According to r2SCAN meta-GGA, Th₅N₄H₈ in No. 166 has a formation energy of -1.2 eV/atom.

At the r²SCAN+rVV10 level, PbSn₃O₈ in No. 10 shows a bulk modulus of 194 GPa.